Computed values

| crystal | space group | theory | remark | E$_{surf}$ [J/m2] |
|---|---|---|---|---|
| (101) CdCu$_{3}$As$_{4}$ surface | I-42m, no. 121 | r2SCAN+rVV10 | perhaps lowered by a distortion | 0.2 |
| (10-1) ZrMgYN$_{3}$ surface | C2/m, no. 12 | DFT-r2SCAN | - | 1.2 |
| (101) VSCl surface | C2/m, no. 12 | r2SCAN+rVV10 | - | 0.3 |
| (110) FeMnF$_{5}$ surface | C2/c, no. 15 | r2SCAN+U | - | 0.5 |
| (11-1) C$_{6}$H$_{2}$O$_{2}$N$_{4}$Se$_{9}$S$_{2}$ surface | C2, no. 5 | r2SCAN+rVV10 | perhaps lowered by a distortion | 0.2 |
| (101) ordered Be$_{2}$GaGe$_{1.5}$Si$_{0.5}$N$_{5}$ surface | C2, no. 5 | DFT-r2SCAN | - | 2.3 |
| (100) Al$_{12}$Mo surface | Im-3, no. 204 | DFT-r2SCAN | - | 1.3 |
| (11-20) ZnMn$_{3}$Nb$_{3}$GeSi surface | P-6, no. 174 | DFT-r2SCAN | - | 2.3 |